First-principles data

AgSeF6 (P312) by r2SCAN → resistivity times mean free path along worst axis 43.8 ×10⁻¹⁶ Ω m²
Y3RhPd2 (P4/mmm) by r2SCAN → resistivity times mean free path along worst axis 12.1 ×10⁻¹⁶ Ω m²
YTa2Si2 (I4/mmm) by r2SCAN → resistivity times mean free path along worst axis 34.7 ×10⁻¹⁶ Ω m²
V3NiAl (P21/m) by r2SCAN → resistivity times mean free path along worst axis 70.0 ×10⁻¹⁶ Ω m²
Ta3Fe5B2 (P4/mbm) by r2SCAN → resistivity times mean free path along worst axis 68.6 ×10⁻¹⁶ Ω m², spin polarisation of current 18 %
Mn2NiZn (P4mm) by r2SCAN → resistivity times mean free path along worst axis 189 ×10⁻¹⁶ Ω m²
AgAu14Bi (P4/mmm) by r2SCAN → resistivity times mean free path along worst axis 15.5 ×10⁻¹⁶ Ω m²
Ba2Ag2Al3 (C2/m) by r2SCAN → resistivity times mean free path along worst axis 74.9 ×10⁻¹⁶ Ω m²
YAg3F7 (Cm) by r2SCAN → resistivity times mean free path along worst axis 410 ×10⁻¹⁶ Ω m², spin polarisation of current -100 %
YSc2Au4Si4 (Immm) by r2SCAN → resistivity times mean free path along worst axis 67.4 ×10⁻¹⁶ Ω m²
Pd2PtAu2 (C2/m) by r2SCAN → resistivity times mean free path along worst axis 12.3 ×10⁻¹⁶ Ω m², spin polarisation of current -2 %
ZrNbAl2 (Pnma) by r2SCAN → resistivity times mean free path along worst axis 40.0 ×10⁻¹⁶ Ω m²
La5Ru2Pt (I4/mcm) by r2SCAN → resistivity times mean free path along worst axis 29.7 ×10⁻¹⁶ Ω m²
Sr2MgAu4In3 (P-4m2) by r2SCAN → resistivity times mean free path along worst axis 21.6 ×10⁻¹⁶ Ω m²
ordered Mg2.5Zn0.5Pd2 (P4/mmm) by r2SCAN → resistivity times mean free path along worst axis 15.6 ×10⁻¹⁶ Ω m²
ScCo2Sn2 (Pmmn) by r2SCAN → resistivity times mean free path along worst axis 44.9 ×10⁻¹⁶ Ω m²